Simulation summary

Calculations on Pb2NiUS5 in Cmc21 with r2SCAN yield a ΔE$_f$ of -1.0 eV per atom.
With r2SCAN, we obtain for UNiRuPt in Pmmm an ε′(633 nm) of 17 and an imaginary part of the relative permittivity at 633 nm of 29.